Simulation summary

formula, space group, method, result
ZnPdScF7, P21212, DFT-r2SCAN, max. atomic moment 1.39 μ_B; saturation magnetization 0.00 T; min(E_non-FM) − E_FM -81 meV per magnetic atom
(H3O)Fe2O(AsF5)(AsF6)3F2, C2/m, r2SCAN+U+rVV10, max. atomic moment 3.75 μ_B; saturation magnetization 0.00 T; min(E_non-FM) − E_FM -227.7 meV per magnetic atom
Sr2MgMn2P2O2, I-4m2, DFT-r2SCAN, max. atomic moment 3.97 μ_B; saturation magnetization 0.00 T; abs(P(E_F)) 100 %; min(E_non-FM) − E_FM -57 meV per magnetic atom
RuO(NO3)2, P-421m, r2SCAN+rVV10, max. atomic moment 0.50 μ_B; saturation magnetization 0.00 T; min(E_non-FM) − E_FM -28 meV per magnetic atom